orthorhombic O13 Re2 S2 (space group Pba2, orthorhombic) / r2SCAN+rVV10 / b-axis hole mass m_h,b 4.6 mₑ / hole effective mass along [001] 6.1 mₑ
rhombohedral B1 F1 Mg2 O3 (space group R-3c, rhombohedral) / DFT-r2SCAN / hole effective mass in the ab plane 3.0 mₑ
K2RuBr4Cl2 (space group C2/m) / r2SCAN+rVV10 / b-axis hole mass m_h,b 1.6 mₑ / hole effective mass along [001] 1.8 mₑ
monoclinic F4 H2 Np1 (space group P2/m, monoclinic) / r2SCAN+rVV10 / b-axis hole mass m_h,b 2.8 mₑ / hole mass along the a-axis 9.0 mₑ
monoclinic Ba1 O3 Te1 (space group P2_1/c, monoclinic) / r2SCAN+rVV10 / m_h* at 26° from [101] 4.4 mₑ / b-axis hole mass m_h,b 4.8 mₑ / m_h* at 7° from [10−1] 21 mₑ
monoclinic Cs3 Np1 Sc2 Te6 (space group C2/m, monoclinic) / r2SCAN+rVV10 / b-axis hole mass m_h,b 0.77 mₑ / hole mass along the a-axis 1.2 mₑ / effective mass of holes along c* 8.5 mₑ
orthorhombic Br1 I3 Ti2 (space group Pmn2_1, orthorhombic) / r2SCAN+U+rVV10 / hole mass along the a-axis 3.7 mₑ / b-axis hole mass m_h,b 8.6 mₑ
orthorhombic Cu1 F8 Mg2 Na1 (space group Cmmm, orthorhombic) / DFT-r2SCAN / b-axis hole mass m_h,b 3.5 mₑ / hole mass along the a-axis 45 mₑ